HSE gives KGd2CuS4 [Cmcm, orthorhombic] a theoretical least direct gap of 2.05 eV. r²SCAN+rVV10 predicts that CrSeS [P63mc] has a mean Bader basin volume (Cr) of 9.5 Å³, a mean Bader basin volume (Se) of 24.1 Å³ and a mean Bader basin volume (S) of 22.3 Å³.